{"compound": "LaNi2Zn2", "space_group": "I4/mmm", "method": "DFT (r2SCAN)", "formation energy [eV/atom]": -0.32}